First-principles data

Crystal	Space group	System	Functional	Result
PtCo₂NiAl₄	P4/mmm	-	SevenNet-l3i5 (machine-learned potential)	Voigt–Reuss–Hill shear modulus 50.44 GPa; E_VRH 138.4 GPa; c11 219.3 GPa; c12 153.3 GPa; c13 164.7 GPa; c33 217.8 GPa
Ga₃PAsSb(112̄0) surface	P3m1	8.1 Å thick layer	DFT-PBEsol	electron affinity χ 4.07 eV